DFT results

| Compound | System | Functional | EA [eV] |
|---|---|---|---|
| palladium tetrafluoride (PdF₄) | (100) film, slab thickness of about 12 Å | DFT-PBEsol | 8.61 |